When a neutral Ge atom on Si's site in clean Si(001)-2×1, calculated in a cell of four dimers (1.18 nm² cell) is calculated with r2SCAN+rVV10, the Hirshfeld charge of the Ge atom (in the sixth atomic layer) is -0.01 e and the Hirshfeld charge of the Ge atom (in the ninth atomic layer) is -0.01 e.
When wurtzite GaN doped with 8.33% Dy on the cation sites (stress-free, one quasi-random Ga44Dy4N48 cell, uniform polarization reversal through the layered hexagonal structure) is calculated with r2SCAN+rVV10 (remark: not checked against measurements), the switching barrier is 419.6 meV per formula unit, the energy of the reversed state relative to the start, with the dopants left in place is 0.4 meV per formula unit and the spontaneous polarization (half the charge switched along c) is 127.5 μC/cm².
We ran r2SCAN+rVV10 on hydroxylated monoclinic HfO2(-111), with 2.3 terminal OH and 2.3 bridging OH per nm², after adsorbing 4.6 HF per nm² (1.31 nm² cell) (remark: a rebuilt layer, which a real surface needn't reach) and found that its mean Bader charge (added H bonded to 1 O) is 0.64 e and its mean H-O bond length (added H bonded to 1 O) is 0.979 Å.
We ran PBEsol on r2SCAN+rVV10 geometries on N impurity replacing O at the 180° DW on (110) in the polar o-phase (Pca2_1) of Hf0.5Zr0.5O2 (with the tetragonal pattern reversed and the polar layers in register, cations ordered in planes that alternate along c, charge -1, defect at (0.25, 0.75, 0.25) of the non-polar parent's cell, 3-fold O site, one defect per 74 Å² of wall) (remark: not checked against measurements; uncorrected for its images' field, which can attract the wall) and found that its binding energy to the wall (positive if they attract) is -0.006 eV and its size of its energy difference between the two domains is 0.000 eV.
When a 6-atom Ni cluster on Ti(0001) (unreacted with the surface) is calculated with PBEsol (remark: the same calculation in r2SCAN+rVV10 missed its lab check; a larger cell may hold a lower, longer shape; the program warned about an electronic state; the slab's magnetism may be an artefact), the energy of the heaped or upright form less the flat-lying form is 1.26 eV.
When an In atom (neighbours O at 2.05, 2.09, 2.13 and 2.26 Å; nearest metal Ga at 3.19 Å; 2.76 Å from the defect) at an O vacancy (charge +2; the missing O was bonded to 1 In and 2 Ga; nearest metals Ga at 2.4 Å, Zn at 2.7 Å, Ga at 2.7 Å, In at 2.8 Å and Zn at 2.8 Å) in amorphous InGaZnO4 (cooled at 3 K/ps) is calculated with HSE06 ΔSCF on r2SCAN geometries (remark: not checked against measurements; a learned potential made the glass; without the cell's charged background, about 0.2 eV higher per unit of positive charge), the core-level In 3d binding-energy shift (relative to its element's mean in the defect-free film) is 1.03 eV.
When the etch step (*Ge)(*GeH)2GeH + MeOH(g) → (*Ge)(*GeH)2Ge(OCH3) + H2(g) (MeOH replacing H) on H-terminated Ge(110) (one H per surface Ge atom) (1.36 nm² cell) is calculated with HSE06-D3(BJ)//r2SCAN+rVV10 (remark: its k-points omit Γ, so the gap may be too wide), the lowest unoccupied level of the slab (after the step, with any gaseous product gone, relative to vacuum) is -2.54 eV.
When gaseous InH2(SMe) (name: dihydrido(methanethiolato)indium) is calculated with B2GP-PLYP-D3(BJ)//ωB97X-D3(BJ) (remark: not checked against measurements), the vertical ionization energy is 8.92 eV, the adiabatic ionization energy is 8.43 eV, the vertical electron affinity is 0.11 eV, the adiabatic electron affinity is 0.68 eV and the anion vertical detachment energy is 1.47 eV.
When a Zn atom (bonded to 4 O; 2.68 Å from the defect) at interstitial H (charge +1; as a hydroxyl; nearest metals In at 2.6 Å, Zn at 2.7 Å, In at 2.7 Å, Ga at 2.7 Å and In at 2.8 Å) in amorphous phase of In-Ga-Zn-O with 3:1:1 cation stoichiometry is calculated with HSE06 on r2SCAN geometries (remark: such values missed their lab check; a learned potential made the glass), the quadrupole coupling C_Q of ⁶⁷Zn is -15.0 MHz.
When the reaction O-H* + CoCp2 → O-Co(C5H5)* + CpH (CoCp2 = bis(cyclopentadienyl)cobalt) at a full inhibitor layer of (dimethylamino)trimethylsilane (bound by SiMe3(NMe2) + H* → SiC3H9* + C2H7N; 2.8 per nm²), less one molecule per cell, on amorphous SiO2 surface with an OH density of 4.1 nm⁻² (1.45 nm² cell, gas at 10 Pa) is calculated with transition-state theory on optB88-vdW//r2SCAN+rVV10 (remark: not checked against measurements; one patch of a glass that a learned potential made; the slab has a lower form; with estimated vibrations), the log10 of the net rate per site in s⁻¹, ignoring competing reactions (150 °C) is -8.5, the log10 of the net rate per site in s⁻¹, ignoring competing reactions (250 °C) is -7.1 and the log10 of the net rate per site in s⁻¹, ignoring competing reactions (350 °C) is -6.2.
When adsorbed CH2CCCHCHCHC on Rh(211) is calculated with rev-vdW-DF2, the net Bader charge on the adsorbate is -0.75 e, the work function change on adsorption (one adsorbate per 1.07 nm²) is -0.65 eV and the highest harmonic wavenumber of the adsorbate is 3072 cm-1.
We ran r2SCAN-D4//ωB97X-D3(BJ) on gas-phase negative ion formation via e⁻ + Ti(SiH3)Cl3 → Ti(SiH3)Cl2⁻ + Cl (remark: not checked against measurements) and found that its thermochemical threshold energy at 0 K is 2.41 eV.
We ran ωB97M-V//ωB97X-D3(BJ) on gaseous IrF5 (name: iridium pentafluoride) and found that its Ir 5d share of the orbital emptied by vertical ionization is 54 %, its F 2p share of the orbital emptied by vertical ionization is 45 % and its root-mean-square radius of the orbital emptied by vertical ionization is 1.5 Å.
When an O atom (bonded to 1 Ga and 3 Zn at 1.92 to 2.05 Å) in amorphous Ga-Zn oxide (Ga:Zn = 1:1) (defect-free, quenched sample 1) is calculated with LAK on r2SCAN geometries (remark: such values missed their lab check; a learned potential made the glass), the quadrupole coupling C_Q of ¹⁷O is 1.86 MHz.
When FeAl6 in Cmcm (r2SCAN structure, axes b < a < c) is calculated with r2SCAN, the ballistic conductance per area (across the (001) plane) is 0.367 ×10¹⁵ S/m², the ballistic conductance per area (across the (100) plane) is 0.174 ×10¹⁵ S/m², the ballistic conductance per area (across the (010) plane) is 0.401 ×10¹⁵ S/m², the ballistic conductance per area (across the (110) plane) is 0.327 ×10¹⁵ S/m², the ballistic conductance per area (across the (101) plane) is 0.286 ×10¹⁵ S/m² and the ballistic conductance per area (across the (011) plane) is 0.401 ×10¹⁵ S/m².
When the aqueous reaction Zr(OH)3-OSi(OH)3 + H3PO4 (Zr–O cleavage, Zr silicate cluster model) (3 further explicit waters, etchant at 1 mol/L, a path on which the metal first binds the new group) is calculated with ωB97M-V/C-PCM//B3LYP-D4 (remark: this method missed its lab check; in ωB97M-V/SMD it lies below a neighboring minimum, so is no barrier from that side; includes the metal's uptake of water; the metal may hold too few waters; forms with a further bridge, which can be much lower, were left out), the Gibbs energy of the second transition state relative to the separated reactants (2 H transfers, 25 °C) is -62.5 kJ/mol.
We ran r2SCAN on a C dangling bond (backed by three Si, a C adatom on the hollow site) near the interface of SiO2 on the polar faces of 4H-SiC (model 4) (0.5 Å into the amorphous SiO2 from interface 1, the Si face, (0001), of 4H-SiC against SiO2, total charge 0, reaction: C• + H2 → C-H + H) (remark: one path at one site in one model; the released atom ends up bonded, not free; the same calculation in HSE06 missed its lab check) and found that its energy of the initial state relative to the neutral dangling bond alone and H2 in the gas is 0.04 eV, its energy of the transition state relative to the neutral dangling bond alone and H2 in the gas is 0.48 eV, its energy of the final state relative to the neutral dangling bond alone and H2 in the gas is -2.19 eV and its reaction energy from separated reactants to separated products is 0.08 eV.
We ran ωB97M-V//PBE0-D3(BJ) on the gas-phase reaction ZrBr4 + H2O → ZrBr3(OH) + HBr (remark: not checked against measurements) and found that its reaction enthalpy at 298 K is 6.9 kJ/mol, its Gibbs energy of reaction at 298 K and 1 bar is 0.0 kJ/mol, its Gibbs energy of reaction at 500 K and 1 bar is -6 kJ/mol and its Gibbs energy of reaction at 700 K and 1 bar is -13 kJ/mol.
We ran optB88-vdW//r2SCAN+rVV10 on the reaction Ru(acac)3 → Ru(acac)2* + acac* (Ru(acac)3 = tris(acetylacetonato)ruthenium) on amorphous TiO2 surface with an OH density of 4.1 nm⁻² (1.46 nm² cell) (remark: r2SCAN+rVV10 missed its lab check on barriers; one patch of a glass that a learned potential made) and found that its transition-state energy (relative to the separated reactants) is -0.25 eV.
When Ge-Ge bond cleavage in Ge(GeH3)2F-GeH3 (a cluster model of germanium) by HF2⁻ in aqueous solution (3 further explicit waters, etchant at 1 mol/L, associative path) is calculated with r2SCAN-D4/SMD//B3LYP-D4 (remark: this method missed its lab check), the Gibbs energy of the reactant complex relative to the separated reactants (25 °C) is 23.3 kJ/mol, the Gibbs energy of the first intermediate relative to the separated reactants (adduct, 25 °C) is 29.0 kJ/mol, the Gibbs energy of the second intermediate relative to the separated reactants (with the bond broken and a new group on the center, 25 °C) is 117.7 kJ/mol and the Gibbs energy of the product complex relative to the separated reactants (25 °C) is 12.3 kJ/mol.
When an adlayer of CO on Si-terminated TiSi(210) (axes b < c < a) (0.97 nm² cell) is calculated with rev-vdW-DF2 (remark: not checked against measurements; a forced packing, past saturation), the mean adsorption energy per adsorbate (negative if bound) (14.4 per nm²) is -0.78 eV.
When gaseous SBr (name: sulfur monobromide) is calculated with ωB97M-V without VV10//ωB97X-D3(BJ), the dipole moment is 0.36 D.
We ran r2SCAN on interstitial H near the interface of HfO2 on In-terminated InP(001) (1.5 Å into the InP from interface 2, the lower cation-terminated (001) face of InP against HfO2, bonded to 1 P at charge +1, bonded to 1 P at charge -1, Fermi level at the VBM of InP, against H2 molecules) (remark: one site in one model; a charge may be bound only by the small cell; not checked against measurements) and found that its formation energy (charge 0) is 0.74 eV.
When [Co(HO2)(O2)(H2O)4](aq) (octahedral, quintet, ligand bound by 2 O, protonated at O; ligand, in any protonation state: peroxide) is calculated with B3LYP-D4/C-PCM with 12 explicit outer waters (remark: a ligand is largely a radical, so the oxidation state is only formal), the mean bond length from Co to the ligand's O is 2.046 Å, the mean bond length from Co to water is 2.170 Å, the number of hydrogen bonds donated to the outer waters is 6 and the number of hydrogen bonds accepted from the outer waters is 5.
When AlH2F_ad → AlHF_ad + H_ad on Al-terminated γ-TiAl (110) is calculated with optB88-vdW//rev-vdW-DF2 (remark: the same calculation in rev-vdW-DF2 missed its lab check; a bond is so stretched that an adsorbate may be little more than its pieces), the activation barrier from the adsorbed reactant is 0.18 eV.
When gas-phase InH2(NH2) fragmentation yielding InH2 and NH2 is calculated with CCSD(T)//ωB97X-D3(BJ) (remark: not checked against measurements), the bond dissociation energy at 0 K is 3.32 eV.
When an O vacancy in a stack of monoclinic HfO2(010) between Mo(110) electrodes with 5.6 more O per nm² (4.3 Å from the electrode's outer plane at interface 2, in the monoclinic HfO2, at a site bonded to 4 Hf, 9.4×10¹³ per cm²) is calculated with HSE06 (remark: one site in one model; only metastable here; only its sign was checked against measurements), the shift of the electron barrier (positive if the effective work function rises) is -0.03 eV.
When gaseous SbO (name: antimony monoxide) is calculated with binary-encounter-Bethe (BEB) theory on Hartree-Fock orbitals with an ωB97M-V threshold (remark: not checked against measurements), the peak total electron-impact ionization cross section is 5.63 Å² and the electron energy at the peak of the ionization cross section is 63 eV.
When rutile-type TiO2 with 1 Zr substituted for Ti per 8 formula units ((001) film at 0% biaxial strain, space group C2/m) is calculated with r2SCAN+rVV10 (remark: not checked against measurements), the share of O in the valence band edge is 0.98 and the share of Ti in the conduction band edge is 0.95.
We ran r2SCAN on HSE06 geometries on a native O interstitial in monoclinic ZrO2 (charge -1, spin 1/2, about C1 symmetry, nucleus: O with 3 Zr at 2.06 to 2.12 Å, 4.46 Å from the atom with the most spin) (remark: this charge is never the stable one) and found that its quadrupole coupling eQVzz/h of ¹⁷O is -0.64 MHz and its net spin on the atom (in its Voronoi cell) is 0.021 electrons.
When AlBr3(ads) → AlBr2(ads) + Br(ads) on the Mo(110) surface is calculated with harmonic transition-state theory on rev-vdW-DF2 (remark: this method missed its lab check on barriers; the barrier may be too low, as DFT didn't follow the whole path; no saddle, as the path falls straight to the products; a reactant or product has no intact minimum), the log10 of the backward rate constant in s⁻¹ (300 °C, per site at unit coverages) is 8.3.
We ran transition-state theory on rev-vdW-DF2//r2SCAN+rVV10 on the reaction Hf(NMe2)4 → Hf(NMe2)3* + NMe2* (Hf(NMe2)4 = tetrakis(dimethylamido)hafnium) at a full inhibitor layer of pyridine (bound by pyridine → C5H4N* + ½ H2; 4.7 per nm²) on Cu(111) (clean surface) (1.48 nm² cell, gas at 10 Pa) (remark: not checked against measurements; from a constrained structure, not a true saddle; the final products' energy is unknown; the inhibitors move aside, over an unknown barrier; with estimated vibrations) and found that its log10 of the net rate per site in s⁻¹, ignoring competing reactions (150 °C) is -52.2, its log10 of the net rate per site in s⁻¹, ignoring competing reactions (250 °C) is -43.3 and its log10 of the net rate per site in s⁻¹, ignoring competing reactions (350 °C) is -37.2.